First-principles data

1. orthorhombic ordered InP₀.₈As₀.₂ in Imm2, no. 44, +3% uniaxial strain along [010], other dimensions held: SevenNet-l3i5 (machine-learned potential) E_strained − E_unstrained 7.454 meV/atom, uniaxial normal stress (compression negative) 2.847 GPa
2. SbVP2Cl2 in P-6m2: LDA D(E) averaged from about 0.2 eV below to about 0.2 eV above E_F 0.543 states/eV per atom